Calculated properties

compound & symmetry & method & result \\
\hline
BaYPdS$_3$ & Cmcm & DFT (r2SCAN) & unscreened Drude ħω_p 1.88 eV; lowest principal unscreened plasma frequency 1.16 eV; lowest plasmon frequency 1.30 eV; energy width of the transparent range above the plasmon 0.06 eV; fraction of incident sunlight absorbed by an opaque specimen 75 %; luminous transmittance of a 10 nm thick film 79 % \\
CaPd10P3 & Fm-3m & DFT (r2SCAN) & unscreened Drude ħω_p 2.17 eV; lowest plasmon frequency 16.76 eV; plasmonic quality factor −ε$_1$/ε$_2$ at 633 nm 0.33; fraction of incident sunlight absorbed by an opaque specimen 43 %; luminous transmittance of a 10 nm thick film 32 %; ⟨ε$_2$^inter⟩ (800–2500 nm) 42 \\
LaGaSi & Pmma & DFT (r2SCAN) & unscreened Drude ħω_p 3.11 eV; lowest principal unscreened plasma frequency 2.20 eV; lowest plasmon frequency 13.34 eV; plasmonic quality factor −ε$_1$/ε$_2$ at 633 nm 0.11; fraction of incident sunlight absorbed by an opaque specimen 44 %; luminous transmittance of a 10 nm thick film 29 % \\
CaNi$_4$Cu & P$\bar{6}$m2 & DFT (r2SCAN) & unscreened Drude ħω_p 4.03 eV; lowest plasmon frequency 8.42 eV; plasmonic quality factor −ε$_1$/ε$_2$ at 633 nm 0.47; fraction of incident sunlight absorbed by an opaque specimen 36 %; luminous transmittance of a 10 nm thick film 26 %; spectral width of the hyperbolic regime 0.00 eV \\
ScPt2 & C2/m & DFT (r2SCAN) & unscreened Drude ħω_p 4.17 eV; lowest principal unscreened plasma frequency 3.78 eV; lowest plasmon frequency 11.93 eV; fraction of incident sunlight absorbed by an opaque specimen 45 %; luminous transmittance of a 10 nm thick film 22 %; spectral width of the hyperbolic regime 0.00 eV \\
Zr$_4$SnC$_3$ & P6$_3$/mmc & DFT (r2SCAN) & unscreened Drude ħω_p 3.85 eV; lowest principal unscreened plasma frequency 3.42 eV; lowest plasmon frequency 16.95 eV; fraction of incident sunlight absorbed by an opaque specimen 47 %; luminous transmittance of a 10 nm thick film 26 %; spectral width of the hyperbolic regime 0.00 eV \\
Y$_2$ScAl$_6$ & P6/mmm & DFT (r2SCAN) & unscreened Drude ħω_p 4.60 eV; lowest principal unscreened plasma frequency 3.83 eV; lowest plasmon frequency 14.80 eV; fraction of incident sunlight absorbed by an opaque specimen 44 %; luminous transmittance of a 10 nm thick film 23 %; spectral width of the hyperbolic regime 0.00 eV \\
Pd$_2$BiAs & R$\bar{3}$m & DFT (r2SCAN) & unscreened Drude ħω_p 5.67 eV; lowest principal unscreened plasma frequency 5.34 eV; lowest plasmon frequency 9.97 eV; plasmonic quality factor −ε$_1$/ε$_2$ at 633 nm 0.60; fraction of incident sunlight absorbed by an opaque specimen 35 %; luminous transmittance of a 10 nm thick film 24 % \\
Zr$_3$CN$_2$ & P$\bar{3}$m1 & DFT (r2SCAN) & unscreened Drude ħω_p 7.14 eV; lowest principal unscreened plasma frequency 7.00 eV; lowest plasmon frequency 2.41 eV; energy width of the transparent range above the plasmon 0.00 eV; plasmonic quality factor −ε$_1$/ε$_2$ at 633 nm 2.7; fraction of incident sunlight absorbed by an opaque specimen 30 % \\
Sc$_2$Zn$_3$Al$_3$ & Pmmm & DFT (r2SCAN) & unscreened Drude ħω_p 5.32 eV; lowest principal unscreened plasma frequency 4.98 eV; lowest plasmon frequency 14.40 eV; fraction of incident sunlight absorbed by an opaque specimen 39 %; luminous transmittance of a 10 nm thick film 21 %; spectral width of the hyperbolic regime 0.00 eV \\
CaAu$_2$Sb & Pmmm & DFT (r2SCAN) & unscreened Drude ħω_p 5.06 eV; lowest principal unscreened plasma frequency 3.04 eV; lowest plasmon frequency 1.97 eV; energy width of the transparent range above the plasmon 0.00 eV; fraction of incident sunlight absorbed by an opaque specimen 41 %; luminous transmittance of a 10 nm thick film 28 % \\
Pd$_8$Cu$_2$Bi & C2/m & DFT (r2SCAN) & unscreened Drude ħω_p 3.78 eV; lowest principal unscreened plasma frequency 3.34 eV; plasmonic quality factor −ε$_1$/ε$_2$ at 633 nm 0.45; fraction of incident sunlight absorbed by an opaque specimen 34 %; luminous transmittance of a 10 nm thick film 24 %; spectral width of the hyperbolic regime 0.00 eV \\
Ti$_2$Nb$_3$B$_6$ & Cmmm & DFT (r2SCAN) & unscreened Drude ħω_p 3.63 eV; lowest principal unscreened plasma frequency 2.97 eV; lowest plasmon frequency 22.13 eV; fraction of incident sunlight absorbed by an opaque specimen 45 %; luminous transmittance of a 10 nm thick film 26 %; spectral width of the hyperbolic regime 0.00 eV \\
EuPdCuP$_2$ & I$\bar{4}$m2 & DFT (r2SCAN) & unscreened Drude ħω_p 3.80 eV; lowest principal unscreened plasma frequency 3.73 eV; lowest plasmon frequency 16.10 eV; fraction of incident sunlight absorbed by an opaque specimen 52 %; luminous transmittance of a 10 nm thick film 38 %; spectral width of the hyperbolic regime 0.00 eV \\
Sr$_2$Cu$_3$Ga$_5$ & Ibam & DFT (r2SCAN) & unscreened Drude ħω_p 4.63 eV; lowest principal unscreened plasma frequency 4.29 eV; lowest plasmon frequency 12.77 eV; plasmonic quality factor −ε$_1$/ε$_2$ at 633 nm 0.77; fraction of incident sunlight absorbed by an opaque specimen 31 %; luminous transmittance of a 10 nm thick film 30 % \\
BaPt$_2$Ga$_5$ & Immm & DFT (r2SCAN) & unscreened Drude ħω_p 4.87 eV; lowest principal unscreened plasma frequency 4.03 eV; lowest plasmon frequency 12.82 eV; plasmonic quality factor −ε$_1$/ε$_2$ at 633 nm 0.47; fraction of incident sunlight absorbed by an opaque specimen 37 %; luminous transmittance of a 10 nm thick film 24 % \\
Ta$_2$Ru$_5$P & Pbam & DFT (r2SCAN) & unscreened Drude ħω_p 2.78 eV; lowest principal unscreened plasma frequency 2.39 eV; lowest plasmon frequency 17.50 eV; fraction of incident sunlight absorbed by an opaque specimen 44 %; luminous transmittance of a 10 nm thick film 15 %; spectral width of the hyperbolic regime 0.00 eV \\
Zr$_6$SnTe & Pm$\bar{3}$ & DFT (r2SCAN) & unscreened Drude ħω_p 3.80 eV; lowest plasmon frequency 17.35 eV; plasmonic quality factor −ε$_1$/ε$_2$ at 633 nm 0.18; fraction of incident sunlight absorbed by an opaque specimen 39 %; luminous transmittance of a 10 nm thick film 24 %; ⟨ε$_2$^inter⟩ (800–2500 nm) 40 \\
Ir$_4$InSn$_6$ & I$\bar{4}$2m & DFT (r2SCAN) & unscreened Drude ħω_p 3.05 eV; lowest principal unscreened plasma frequency 1.82 eV; lowest plasmon frequency 16.20 eV; fraction of incident sunlight absorbed by an opaque specimen 53 %; luminous transmittance of a 10 nm thick film 29 %; spectral width of the hyperbolic regime 0.00 eV \\
CuSeS & P2$_1$3 & DFT (r2SCAN) & unscreened Drude ħω_p 3.96 eV; lowest plasmon frequency 1.74 eV; energy width of the transparent range above the plasmon 0.00 eV; fraction of incident sunlight absorbed by an opaque specimen 56 %; luminous transmittance of a 10 nm thick film 66 %; ⟨ε$_2$^inter⟩ (800–2500 nm) 11 \\
Ta$_3$Mo & Immm & DFT (r2SCAN) & unscreened Drude ħω_p 6.58 eV; lowest principal unscreened plasma frequency 5.34 eV; lowest plasmon frequency 14.52 eV; plasmonic quality factor −ε$_1$/ε$_2$ at 633 nm 0.09; fraction of incident sunlight absorbed by an opaque specimen 36 %; luminous transmittance of a 10 nm thick film 24 % \\
InSn$_5$ & P$\bar{1}$ & DFT (r2SCAN) & unscreened Drude ħω_p 8.87 eV; lowest principal unscreened plasma frequency 8.13 eV; lowest plasmon frequency 13.09 eV; plasmonic quality factor −ε$_1$/ε$_2$ at 633 nm 1.2; fraction of incident sunlight absorbed by an opaque specimen 15 %; luminous transmittance of a 10 nm thick film 10 % \\
CaLaAu$_2$ & P2$_1$/m & DFT (r2SCAN) & unscreened Drude ħω_p 3.29 eV; lowest principal unscreened plasma frequency 2.97 eV; lowest plasmon frequency 11.16 eV; plasmonic quality factor −ε$_1$/ε$_2$ at 633 nm 0.63; fraction of incident sunlight absorbed by an opaque specimen 41 %; luminous transmittance of a 10 nm thick film 47 % \\
ScIr$_6$Ga$_5$ & Cmmm & DFT (r2SCAN) & unscreened Drude ħω_p 3.69 eV; lowest principal unscreened plasma frequency 3.45 eV; lowest plasmon frequency 19.56 eV; fraction of incident sunlight absorbed by an opaque specimen 50 %; luminous transmittance of a 10 nm thick film 29 %; spectral width of the hyperbolic regime 0.00 eV \\
Ca$_3$MgZn$_4$ & P4/mmm & DFT (r2SCAN) & unscreened Drude ħω_p 5.84 eV; lowest principal unscreened plasma frequency 5.41 eV; lowest plasmon frequency 11.36 eV; plasmonic quality factor −ε$_1$/ε$_2$ at 633 nm 0.86; fraction of incident sunlight absorbed by an opaque specimen 24 %; luminous transmittance of a 10 nm thick film 37 % \\
DyNi₂P₂ & I4/mmm & DFT (r2SCAN) & unscreened Drude ħω_p 4.33 eV; lowest principal unscreened plasma frequency 4.10 eV; lowest plasmon frequency 18.76 eV; fraction of incident sunlight absorbed by an opaque specimen 48 %; luminous transmittance of a 10 nm thick film 33 %; spectral width of the hyperbolic regime 0.00 eV \\
DyIrSi$_3$ & I4mm & DFT (r2SCAN) & unscreened Drude ħω_p 4.23 eV; lowest principal unscreened plasma frequency 4.15 eV; lowest plasmon frequency 18.73 eV; fraction of incident sunlight absorbed by an opaque specimen 44 %; luminous transmittance of a 10 nm thick film 21 %; spectral width of the hyperbolic regime 0.00 eV \\
SrCaAgSi$_3$ & Fmmm & DFT (r2SCAN) & unscreened Drude ħω_p 1.69 eV; lowest principal unscreened plasma frequency 1.36 eV; lowest plasmon frequency 13.18 eV; fraction of incident sunlight absorbed by an opaque specimen 59 %; luminous transmittance of a 10 nm thick film 29 %; spectral width of the hyperbolic regime 0.00 eV \\
Y$_2$ZrGa$_9$ & P4/mmm & DFT (r2SCAN) & unscreened Drude ħω_p 5.70 eV; lowest principal unscreened plasma frequency 5.54 eV; lowest plasmon frequency 14.55 eV; plasmonic quality factor −ε$_1$/ε$_2$ at 633 nm 0.28; fraction of incident sunlight absorbed by an opaque specimen 30 %; luminous transmittance of a 10 nm thick film 14 % \\
hexagonal BaVS$_3$ & - & DFT (r2SCAN) & unscreened Drude ħω_p 1.69 eV; lowest principal unscreened plasma frequency 0.92 eV; lowest plasmon frequency 9.83 eV; fraction of incident sunlight absorbed by an opaque specimen 72 %; luminous transmittance of a 10 nm thick film 59 %; spectral width of the hyperbolic regime 0.00 eV \\
MoRhPd$_2$ & R3m & DFT (r2SCAN) & unscreened Drude ħω_p 6.61 eV; lowest principal unscreened plasma frequency 4.44 eV; lowest plasmon frequency 9.49 eV; plasmonic quality factor −ε$_1$/ε$_2$ at 633 nm 0.47; fraction of incident sunlight absorbed by an opaque specimen 25 %; luminous transmittance of a 10 nm thick film 12 % \\
Ta3MoCr8 & P3m1 & DFT (r2SCAN) & unscreened Drude ħω_p 2.80 eV; lowest plasmon frequency 10.23 eV; fraction of incident sunlight absorbed by an opaque specimen 38 %; luminous transmittance of a 10 nm thick film 10 %; spectral width of the hyperbolic regime 0.00 eV; ⟨ε$_2$^inter⟩ (800–2500 nm) 50 \\